Calculated properties

* amorphous Si3N4 with 4.3 NH2 and 4.3 NH per nm², reaction N-H* + TiCl4 → N-TiCl3* + HCl at a full inhibitor layer of acetic acid (bound by AcOH + NH2* → C2H3O2* + NH3; 4.3 per nm²), 1.16 nm² cell, gas at 10 Pa: transition-state theory on rev-vdW-DF2//r²SCAN+rVV10 (remark: not checked against measurements; its edge-sharing tetrahedra may be unusually reactive; one patch of a glass that a learned potential made; the slab has a lower form; with estimated vibrations) base-10 logarithm of the per-site net rate in s⁻¹ at 150 °C, assuming no competing reactions -5.8, base-10 logarithm of the per-site net rate in s⁻¹ at 250 °C, assuming no competing reactions -4.8, base-10 logarithm of the per-site net rate in s⁻¹ at 350 °C, assuming no competing reactions -4.1
* amorphous SiO2 with 4.1×10¹⁴ OH/cm², reaction C2H5O* + H* → EtOH at a full inhibitor layer of ethanol (bound by EtOH + OH* → C2H5O* + H2O; 3.4 per nm²), A = 1.45 nm² per cell: transition-state theory on HSE06-D3(BJ)//r²SCAN+rVV10 (remark: r2SCAN+rVV10 missed its lab check on layers' densities and losses; a lower path may exist; one patch of a glass that a learned potential made; the adsorbed product is no minimum; the loss may only thin the layer; the products lie above the transition state; the slab has a lower form) base-10 logarithm of the per-site net rate in s⁻¹ at 150 °C, assuming no competing reactions -7.1, base-10 logarithm of the per-site net rate in s⁻¹ at 250 °C, assuming no competing reactions -2.7, base-10 logarithm of the per-site net rate in s⁻¹ at 350 °C, assuming no competing reactions 0.0, base-10 logarithm of the per-site net rate in s⁻¹ at 450 °C, assuming no competing reactions 1.8
* bare Ru(0001), reaction HfCl4 → HfCl3* + Cl* at a full inhibitor layer of bis(dimethylamino)dimethylsilane (bound by SiMe2(NMe2)2 → SiC6H17N2* + ½ H2; 1.9 per nm²), less one molecule per cell,, 1.57 nm² cell, gas at 10 Pa: transition-state theory on rev-vdW-DF2//r²SCAN+rVV10 (remark: not checked against measurements; the product can fall back, so it assumes a further step that takes 1 s; with estimated vibrations) base-10 logarithm of the per-site net rate in s⁻¹ at 150 °C, assuming no competing reactions -2.0, base-10 logarithm of the per-site net rate in s⁻¹ at 250 °C, assuming no competing reactions -1.5, base-10 logarithm of the per-site net rate in s⁻¹ at 350 °C, assuming no competing reactions -1.2
* clean TiN(100), reaction Mo(NtBu)2(NMe2)2 → Mo(NtBu)2(NMe2)* + NMe2* (Mo(NtBu)2(NMe2)2 = bis(tert-butylimido)bis(dimethylamido)molybdenum) at a full inhibitor layer of pyridine (bound by pyridine → C5H4N* + ½ H2; 4.5 per nm²), less one molecule per cell,, 1.78 nm² supercell, gas pressure 10 Pa: transition-state theory on r²SCAN+rVV10 (remark: not checked against measurements; a product has no bond to the surface, and might desorb; from a constrained structure, not a true saddle; the product can fall back, so it assumes a further step that takes 1 s; with estimated vibrations) base-10 logarithm of the per-site net rate in s⁻¹ at 150 °C, assuming no competing reactions -22.8, base-10 logarithm of the per-site net rate in s⁻¹ at 250 °C, assuming no competing reactions -22.1, base-10 logarithm of the per-site net rate in s⁻¹ at 350 °C, assuming no competing reactions -21.6
* amorphous Al2O3 with 7.2×10¹⁴ OH/cm², reaction Ru(PhEt)(Et-chd) → Ru(PhEt)* + Et-chd (Ru(PhEt)(Et-chd) = (1-ethyl-1,4-cyclohexadiene)(ethylbenzene)ruthenium), 1.11 nm² supercell, gas pressure 10 Pa: transition-state theory on optB88-vdW//r²SCAN+rVV10 (remark: r2SCAN+rVV10 missed its lab check on sticking probabilities; a lower path may exist; an upper limit; from a constrained structure, not a true saddle; one patch of a glass that a learned potential made; the slab has a lower form; with estimated vibrations) base-10 logarithm of the per-site net rate in s⁻¹ at 150 °C, assuming no competing reactions -19.4, base-10 logarithm of the per-site net rate in s⁻¹ at 250 °C, assuming no competing reactions -14.7, base-10 logarithm of the per-site net rate in s⁻¹ at 350 °C, assuming no competing reactions -12.4, base-10 logarithm of the per-site net rate in s⁻¹ at 450 °C, assuming no competing reactions -10.7
* amorphous HfO2 with 6.7×10¹⁴ OH/cm², reaction O-H* + Hf(MeCp)2Me2 → O-Hf(MeCp)2Me* + CH4 (Hf(MeCp)2Me2 = dimethylbis(methylcyclopentadienyl)hafnium) at a full inhibitor layer of acetic acid (bound by AcOH + OH* → C2H3O2* + H2O; 6.7 per nm²), less one molecule per cell,, 1.19 nm² supercell, gas pressure 10 Pa: transition-state theory on rev-vdW-DF2//r²SCAN+rVV10 (remark: not checked against measurements; a surface atom is drawn up, over an unknown barrier; an unconfirmed saddle; one patch of a glass that a learned potential made; with estimated vibrations) base-10 logarithm of the per-site net rate in s⁻¹ at 150 °C, assuming no competing reactions -11.4, base-10 logarithm of the per-site net rate in s⁻¹ at 250 °C, assuming no competing reactions -9.6, base-10 logarithm of the per-site net rate in s⁻¹ at 350 °C, assuming no competing reactions -8.4
* clean Mo(110), reaction [O]* + Ru(tmm)(CO)3 → [O]Ru(tmm)(CO)2* + CO (Ru(tmm)(CO)3 = tricarbonyl(trimethylenemethane)ruthenium) at a full inhibitor layer of acetic acid (bound by AcOH → C2H3O* + O* + ½ H2; 3.9 per nm²), less one molecule per cell,, 1.54 nm² supercell, gas pressure 10 Pa: transition-state theory on optB88-vdW//r²SCAN+rVV10 (remark: not checked against measurements; from a constrained structure, not a true saddle; the product can fall back, so it assumes a further step that takes 1 s; the top may be a constrained point on the way into the layer; with estimated vibrations) base-10 logarithm of the per-site net rate in s⁻¹ at 150 °C, assuming no competing reactions -3.3, base-10 logarithm of the per-site net rate in s⁻¹ at 250 °C, assuming no competing reactions -4.4, base-10 logarithm of the per-site net rate in s⁻¹ at 350 °C, assuming no competing reactions -4.3
* clean W(110), reaction Hf(NO3)4 → HfN3O10* + O* + NO* (in which further bonds part too), 1.13 nm² supercell, gas pressure 10 Pa: transition-state theory on optB88-vdW//r²SCAN+rVV10 (remark: r2SCAN+rVV10 missed its lab check on sticking probabilities; a lower, reacted state exists; an upper limit; no saddle was found; other bonds change too) base-10 logarithm of the per-site net rate in s⁻¹ at 150 °C, assuming no competing reactions 4.1, base-10 logarithm of the per-site net rate in s⁻¹ at 250 °C, assuming no competing reactions 4.0, base-10 logarithm of the per-site net rate in s⁻¹ at 350 °C, assuming no competing reactions 4.0, base-10 logarithm of the per-site net rate in s⁻¹ at 450 °C, assuming no competing reactions 4.0
* clean Cu(111), reaction [C2H5S]* + HfCl4 → Cl* + [C2H5S]HfCl3 at a full inhibitor layer of ethanethiol (bound by EtSH → C2H5S* + ½ H2; 6.1 per nm²), 1.48 nm² supercell, gas pressure 10 Pa: transition-state theory on rev-vdW-DF2//r²SCAN+rVV10 (remark: not checked against measurements; a lower path may exist; from a constrained structure, not a true saddle; the separated products may be too high; the top may be a constrained point on the way into the layer; with estimated vibrations) base-10 logarithm of the per-site net rate in s⁻¹ at 150 °C, assuming no competing reactions -13.3, base-10 logarithm of the per-site net rate in s⁻¹ at 250 °C, assuming no competing reactions -10.8, base-10 logarithm of the per-site net rate in s⁻¹ at 350 °C, assuming no competing reactions -9.0